First-principles data

## monoclinic zirconia, C-for-O substitution neighboring a Si-for-Zr substitution, charge -2, on the O site with 4 Zr at 2.15 to 2.27 Å
r2SCAN meta-GGA results
remark: such values missed their lab check, which had only other elements
Zr 3d binding energy shift relative to defect-free bulk in the initial-state approximation (single atom 2.5 Å from the defect centre): -0.92 eV
Zr 3d binding energy shift relative to defect-free bulk in the initial-state approximation (single atom 2.7 Å from the defect centre): -0.76 eV
Zr 3d binding energy shift relative to defect-free bulk in the initial-state approximation (single atom 2.8 Å from the defect centre): -0.87 eV
Zr 3d binding energy shift relative to defect-free bulk in the initial-state approximation (single atom 3.5 Å from the defect centre): -0.34 eV
Zr 3d binding energy shift relative to defect-free bulk in the initial-state approximation (single atom 3.9 Å from the defect centre): -0.55 eV

## ordered Hf0.5Zr0.5O2 (space group Pc, #7), C-for-O substitution neighboring H at an interstitial site, polar orthorhombic phase, Hf and Zr in alternate (001) planes, charge +1, on the O site with 2 Zr at 2.04 to 2.16 Å and 1 Hf at 2.13 Å
r2SCAN meta-GGA results
remark: such values missed their lab check, which had only other elements
Zr 3d binding energy shift relative to defect-free bulk in the initial-state approximation (single atom 2.3 Å from the defect centre): -0.64 eV
Hf 4f binding energy shift relative to defect-free bulk in the initial-state approximation (single atom 2.4 Å from the defect centre): -0.39 eV
Zr 3d binding energy shift relative to defect-free bulk in the initial-state approximation (single atom 2.8 Å from the defect centre): 0.23 eV
Zr 3d binding energy shift relative to defect-free bulk in the initial-state approximation (single atom 2.9 Å from the defect centre): 0.32 eV
Hf 4f binding energy shift relative to defect-free bulk in the initial-state approximation (single atom 3.0 Å from the defect centre): 0.18 eV
Zr 3d binding energy shift relative to defect-free bulk in the initial-state approximation (single atom 3.1 Å from the defect centre): 0.18 eV